Computed values

Formula & System & Theory & Remark & Result \\
\hline
gas-phase dissociation ZrCl2(OtBu) → ZrCl(OtBu) + Cl & - & r²SCAN-D4//ωB97X-D3(BJ) & not checked against measurements; a ground state's spin is unsure & bond dissociation energy at 0 K 5.41 eV \\
surface-hydroxylated bixbyite-structured In$_{2}$O$_{3}$(111) bearing 3.4 bridge-bonded OH per nm² & C atom (in C6H18HfN3; bonded to 3 H and N; one of 6 alike) of the adsorbed product of the step O-H* + Hf(NMe2)4 → O-Hf(NMe2)3* + HNMe2, coverage 0.56 per nm² & HSE06 ΔSCF on r²SCAN+rVV10 geometries & its lab check passed, but had no case like this; the product may have lower forms & core-level C 1s binding energy (from the vacuum level of the adsorbate-free surface, calibrated to one measured line) 289.57 eV \\
formation of Al(N(CH$_{3}$)$_{2}$)(Me-amd)* and N(CH$_{3}$)$_{2}$* from the surface-bound amidinate complex Al(N(CH$_{3}$)$_{2}$)2(Me-amd) on the Al/Ni-terminated (110) facet of NiAl & Me-amd: N,N'-dimethylacetamidinate & optB88-vdW//rev-vdW-DF2 & this method puts whole depositions too far uphill & reaction energy (each species adsorbed separately) -0.01 eV \\
an isolated pair of neutral Cl and Bi atoms & lowest electronic state found, spin-unrestricted & scalar-relativistic LDA & unlike r2SCAN's & net number of unpaired spins (0.5 Å apart) 2 \\